Formula; Space group; Theory; Remark; net spin moment [μ_B/atom]
Mg8 O16 V5; C2/m; r2SCAN+U; the magnetic order is undecided; 0.0
Zn2PN3; Cmc21; r2SCAN+rVV10; -; 0.0
TlCuPSe3; P21/c; r2SCAN+rVV10; -; 0.0
Ga1 N3 Ti4; P6_3/mmc; r2SCAN meta-GGA; -; 0.0
Tb2O2Se; P-3m1; r2SCAN meta-GGA; 4f moments left out; 0.0
B2 Co1 O6 Sr2; C2/m; r2SCAN meta-GGA; -; 0.0
Ag1 Cu1 Ge1 Te4 Zn1; I-4; r2SCAN+rVV10; -; 0.0
scheelite-type erbium orthovanadate; -; r2SCAN meta-GGA; 4f moments left out; 0.0
Sc2Mg2Rh; I4/mmm; r2SCAN meta-GGA; -; 0.0
B2 NiGa; Pm-3m; revTPSS; -; 0.0
MgCr2O4; Fd-3m; r2SCAN+U; -; 0.0
O7 Si2 Sr1 Zr1; P2_1/c; r2SCAN+rVV10; -; 0.0
ScCoAl; Amm2; r2SCAN meta-GGA; the magnetic order is undecided; 0.0
Cr1 Mo1 O4; Cmmm; r2SCAN meta-GGA; -; 0.0
Ga1 In1 O6 Te1; P321; r2SCAN meta-GGA; -; 0.0
SrY2F8; C2/m; r2SCAN meta-GGA; -; 0.0